BaAu$_{2}$SnSe$_{3}$S (P1) | r2SCAN | hole mass (harmonic mean over directions) 0.591 m_e | energy of mixing from BaAu2SnS4 and BaAu2SnSe4 in the I222 structure 3.281 meV/atom
Ca$_{2}$MnBr$_{6}$, two-dimensional crystal | LDA | largest spin moment on one atom 4.288 μB
In$_{2}$AlP$_{3}$ (Pm), neutral phosphorus interstitial (P$_{i}$), 24-atom supercell | r2SCAN (remark: doubtful: the moment doesn't fit the electron count, so bands are partly filled on this k-mesh) | net spin moment of the cell 0.778 μB | largest spin moment on one atom 0.197 μB
chalcopyrite copper gallium selenide, rhodium-on-copper substitution (RhCu), 1 out of 8 | r2SCAN | lattice constant a 5.641 Å | lattice constant c 11.06 Å | mean distance from the doped site to its 4 nearest neighbours 2.457 Å | change in volume per atom 0.807 %
MoNiSi(100) surface (Pnma), 8.9 Å thick | HSE06 (remark: doubtful: it includes the strain energy of another functional's geometry) | surface energy 3.06 J/m²
Ti$_{2}$AgCu$_{3}$(11-20) surface (P3m1), 8.1 Å thick | LDA | work function 4.18 eV
Cs2CaCd2S4 (C2/m) | PBEsol | transverse speed of sound in a polycrystal 1.947 km/s | elastic Debye temperature 212.4 K
Ta$_{2}$NiAl$_{3}$ (R-3m), silicon-on-aluminum substitution (SiAl), 1 out of 12 | PET-OMAD-S (machine-learned potential) | substitution energy -0.48 eV
Ti$_{10}$CuSb$_{5}$ (C2), tungsten-on-titanium substitution (WTi) (6-fold site), 1 out of 20 | r2SCAN | density of states within about 0.4 eV of the Fermi level 0.830 states/eV per atom
Pd$_{8}$Cu$_{2}$In(100) surface (C2/m), 13.2 Å thick | HSE06 (remark: doubtful) | density of states within about 0.2 eV of the Fermi level 0.443 states/eV per atom
Ca3GaN (Pm-3m) | r2SCAN | lattice constant a 4.852 Å
SrCaO$_{4}$(010) surface (C2/m), 9.5 Å thick | HISS (remark: doubtful: it includes the strain energy of another functional's geometry) | surface energy 0.67 J/m²
Cu$_{2}$SiSe$_{4}$(101) surface (I-42m), 9.5 Å thick | PBEsol | surface energy 0.35 J/m²
Hf$_{2}$Zr$_{2}$S$_{7}$Se (P3m1), bromine-on-sulfur substitution (BrS) (site 1 of 7), 1 out of 28 | r2SCAN+D3(BJ) (remark: doubtful) | net spin moment of the cell 0.335 μB | largest spin moment on one atom 0.059 μB
Pb$_{2}$CN$_{2}$Br$_{2}$ (C2/m) | PBEsol | formation energy -0.44 eV per atom
MgZnO$_{2}$(100) surface (P4/nmm), 4.5 Å thick | LDA (remark: doubtful: it includes the strain energy of another functional's geometry) | surface energy 2.33 J/m²